Simulation summary

A (011) slab of lithium niobium oxide (LiNb10O18) (P21/c) (terminated by a half layer of Li2O2, with NbO4 beneath) was studied in r2SCAN, where its mean direction-averaged surface stress (tensile positive) equals -0.1 N/m.
Within r2SCAN, a (112) slab of copper niobium oxide (Cu3NbO4) (I-42m) (O-terminated, with Cu3Nb beneath and, on the other side, terminated by 3 O, with Cu3Nb beneath) is found to have a mean direction-averaged surface stress (tensile positive) of -0.7 N/m.